Computed values

| compound | method | transition-state imaginary-mode wavenumber with immobile slab atoms, sign dropped [cm^-1] | net atomic Bader charges summed over the adsorbate in the transition state [e] | ZPE correction to the forward barrier [eV] |
|---|---|---|---|---|
| Ru(CH$_{2}$CHCH$_{2}$)$_{2}$(a) → Ru(CH$_{2}$CHCH$_{2}$)(CH$_{2}$CHCH)(a) + H(a) on the Ru(0001) facet | rev-vdW-DF2 | 813 | -0.69 | -0.14 |